Computed values

* orthorhombic DyGaSb2 (space group C2221): r²SCAN electron-phonon resistivity at 300 K 31.0 μΩ cm
* cubic NiCuAl2 (space group Fm-3m): r²SCAN electron-phonon resistivity at 300 K 5.3 μΩ cm
* SrErS2 (space group R-3m): r²SCAN electron-phonon resistivity at 300 K 20.5 μΩ cm
* tetragonal DyNiCuSi2 (space group P4/nmm): r²SCAN electron-phonon resistivity at 300 K 14.6 μΩ cm
* tetragonal ScHfN2 (space group P4/mmm): GGA-PBEsol electron-phonon resistivity at 300 K 9.0 μΩ cm
* MgAuSb (space group F-43m): r²SCAN electron-phonon resistivity at 300 K 27.0 μΩ cm
* trigonal Ca2PtInGaAs3 (space group P3m1): GGA-PBEsol electron-phonon resistivity at 300 K 179.5 μΩ cm
* rhombohedral Ti2V5C4N3 (space group R-3m): GGA-PBEsol electron-phonon resistivity at 300 K 69.0 μΩ cm
* cubic PdZnAs (space group F-43m): r²SCAN electron-phonon resistivity at 300 K 44.1 μΩ cm
* Ti5HgB8 (space group P-6m2): r²SCAN electron-phonon resistivity at 300 K 11.3 μΩ cm
* orthorhombic YNi2Cu2Zn (space group Cmmm): r²SCAN electron-phonon resistivity at 300 K 11.6 μΩ cm
* Bi3Po2Te2 (space group R-3m): r²SCAN electron-phonon resistivity at 300 K 73.5 μΩ cm